DFT results

In6Ag4Sr (space group P-6m2) by DFT (r2SCAN) → mean Bader atomic volume of strontium 22.0 Å^3, mean Bader atomic volume of silver 22.7 Å^3, mean Bader atomic volume of indium 24.2 Å^3
In5AgZr6 (space group Cmmm) by DFT (r2SCAN) → mean Bader atomic volume of zirconium 18.1 Å^3, mean Bader atomic volume of silver 23.5 Å^3, mean Bader atomic volume of indium 25.3 Å^3
AlAg3Ca2Ge4 (space group P-4m2) by DFT (r2SCAN) → mean Bader atomic volume of calcium 14.6 Å^3, mean Bader atomic volume of silver 22.3 Å^3, mean Bader atomic volume of aluminum 10.1 Å^3, mean Bader atomic volume of germanium 24.2 Å^3
OsSe2 (osmium diselenide) (space group C2/m) by r2SCAN+rVV10 → mean Bader atomic volume of osmium 15.5 Å^3, mean Bader atomic volume of selenium 23.8 Å^3
Ga2Ti6As (space group P-62m) by DFT (r2SCAN) → mean Bader atomic volume of titanium 12.9 Å^3, mean Bader atomic volume of gallium 23.2 Å^3, mean Bader atomic volume of arsenic 23.1 Å^3
NpLaRb2Se4 (space group P2/m) by r2SCAN+rVV10 → mean Bader atomic volume of rubidium 28.9 Å^3, mean Bader atomic volume of lanthanum 22.3 Å^3, mean Bader atomic volume of neptunium 22.8 Å^3, mean Bader atomic volume of selenium 39.9 Å^3
Sc5CAs2 (space group Pbam) by DFT (r2SCAN) → mean Bader atomic volume of scandium 12.9 Å^3, mean Bader atomic volume of carbon 20.1 Å^3, mean Bader atomic volume of arsenic 30.0 Å^3
HfBi2 (space group I4/mcm) by r2SCAN+rVV10 → mean Bader atomic volume of hafnium 17.0 Å^3, mean Bader atomic volume of bismuth 30.3 Å^3
Sr6AsS4 (space group Cmcm) by r2SCAN+rVV10 → mean Bader atomic volume of strontium 20.7 Å^3, mean Bader atomic volume of arsenic 49.5 Å^3, mean Bader atomic volume of sulfur 35.8 Å^3
Ba2SrNbO6 (space group C2/m) by DFT (r2SCAN) → mean Bader atomic volume of barium 24.2 Å^3, mean Bader atomic volume of strontium 15.8 Å^3, mean Bader atomic volume of niobium 8.8 Å^3, mean Bader atomic volume of oxygen 15.2 Å^3
NpScCa2N4 (space group P2/m) by DFT (r2SCAN) → mean Bader atomic volume of calcium 12.0 Å^3, mean Bader atomic volume of scandium 9.3 Å^3, mean Bader atomic volume of neptunium 15.8 Å^3, mean Bader atomic volume of nitrogen 15.5 Å^3
Zn2Pd9Nb (space group P4/mmm) by DFT (r2SCAN) → mean Bader atomic volume of niobium 12.4 Å^3, mean Bader atomic volume of palladium 15.8 Å^3, mean Bader atomic volume of zinc 11.5 Å^3
La2Ti3O9 (space group I23) by DFT (r2SCAN) → mean Bader atomic volume of lanthanum 19.9 Å^3, mean Bader atomic volume of titanium 6.8 Å^3, mean Bader atomic volume of oxygen 13.4 Å^3
ZnMnMg14 (space group P-6m2) by DFT (r2SCAN) → mean Bader atomic volume of magnesium 15.9 Å^3, mean Bader atomic volume of manganese 59.5 Å^3, mean Bader atomic volume of zinc 42.3 Å^3
Zr2SiP3 (space group P-4m2) by DFT (r2SCAN) → mean Bader atomic volume of zirconium 12.8 Å^3, mean Bader atomic volume of silicon 15.4 Å^3, mean Bader atomic volume of phosphorus 20.2 Å^3
SnCu5 (space group C2) by DFT (r2SCAN) → mean Bader atomic volume of copper 12.4 Å^3, mean Bader atomic volume of tin 16.8 Å^3
SrS3 (space group Aea2) by r2SCAN+rVV10 → mean Bader atomic volume of strontium 18.8 Å^3, mean Bader atomic volume of sulfur 26.5 Å^3
CuLa3Ge (space group C2/m) by DFT (r2SCAN) → mean Bader atomic volume of lanthanum 29.3 Å^3, mean Bader atomic volume of copper 24.3 Å^3, mean Bader atomic volume of germanium 34.1 Å^3
Zn3Ir2Ba (space group Cmcm) by DFT (r2SCAN) → mean Bader atomic volume of barium 26.1 Å^3, mean Bader atomic volume of iridium 22.9 Å^3, mean Bader atomic volume of zinc 14.9 Å^3
Ni2MgGe (space group P6_3/mmc) by DFT (r2SCAN) → mean Bader atomic volume of magnesium 5.6 Å^3, mean Bader atomic volume of nickel 15.8 Å^3, mean Bader atomic volume of germanium 17.6 Å^3
Nb3Y2Ge4 (space group P2_1/c) by DFT (r2SCAN) → mean Bader atomic volume of yttrium 15.2 Å^3, mean Bader atomic volume of niobium 16.9 Å^3, mean Bader atomic volume of germanium 22.1 Å^3
Co3K2F8 (space group C2/m) by r2SCAN+U → mean Bader atomic volume of potassium 19.8 Å^3, mean Bader atomic volume of cobalt 9.6 Å^3, mean Bader atomic volume of fluorine 15.3 Å^3
ZrScCSe (space group P-3m1) by DFT (r2SCAN) → mean Bader atomic volume of scandium 10.2 Å^3, mean Bader atomic volume of zirconium 13.0 Å^3, mean Bader atomic volume of carbon 17.3 Å^3, mean Bader atomic volume of selenium 25.4 Å^3
Al3Fe2Ca (space group Cmcm) by DFT (r2SCAN) → mean Bader atomic volume of calcium 15.1 Å^3, mean Bader atomic volume of iron 23.0 Å^3, mean Bader atomic volume of aluminum 14.8 Å^3
Mg3Sc5 (space group Cmmm) by DFT (r2SCAN) → mean Bader atomic volume of scandium 24.6 Å^3, mean Bader atomic volume of magnesium 22.7 Å^3
Au3Ca2 (space group Immm) by DFT (r2SCAN) → mean Bader atomic volume of calcium 13.9 Å^3, mean Bader atomic volume of gold 29.3 Å^3
SnFeNb (space group F-43m) by DFT (r2SCAN) → mean Bader atomic volume of niobium 16.7 Å^3, mean Bader atomic volume of iron 15.5 Å^3, mean Bader atomic volume of tin 22.8 Å^3
Pt12Mn3Mo (space group P4/mmm) by DFT (r2SCAN) → mean Bader atomic volume of molybdenum 12.0 Å^3, mean Bader atomic volume of manganese 9.7 Å^3, mean Bader atomic volume of platinum 16.6 Å^3
Zn2Ir2FeMnTa2 (space group P-4m2) by DFT (r2SCAN) → mean Bader atomic volume of tantalum 13.5 Å^3, mean Bader atomic volume of manganese 12.0 Å^3, mean Bader atomic volume of iron 12.1 Å^3, mean Bader atomic volume of iridium 21.1 Å^3, mean Bader atomic volume of zinc 11.6 Å^3
double perovskite WMgLaNaO6 (space group C2/m) by DFT (r2SCAN) → mean Bader atomic volume of sodium 8.7 Å^3, mean Bader atomic volume of lanthanum 17.2 Å^3, mean Bader atomic volume of magnesium 4.5 Å^3, mean Bader atomic volume of tungsten 8.6 Å^3, mean Bader atomic volume of oxygen 13.5 Å^3
Mg2Ag4F9 (space group C2/c) by DFT (r2SCAN) → mean Bader atomic volume of silver 18.2 Å^3, mean Bader atomic volume of magnesium 4.6 Å^3, mean Bader atomic volume of fluorine 14.1 Å^3
Ga4Ag5Ba2 (space group C2/m) by DFT (r2SCAN) → mean Bader atomic volume of barium 29.1 Å^3, mean Bader atomic volume of silver 24.9 Å^3, mean Bader atomic volume of gallium 20.4 Å^3